DFT results

formula	space group	method	result
VOBr2	C2/c	r²SCAN+U+rVV10	net magnetic moment μ 0.25 μB per atom
tetragonal Tc2SrAs2	No. 139	r2SCAN	formation energy from the elements -0.58 eV/atom
tetragonal YEuN2	No. 129	r2SCAN	ρ 7.29 g/cc; energy above the lowest-energy combination of other phases 17 meV atom⁻¹; E_coh per atom 5.48 eV/atom; DOS(E_F) 0.77 per eV per atom
tetragonal FeW5B4	No. 83	PBE	formation energy from the elements -0.33 eV/atom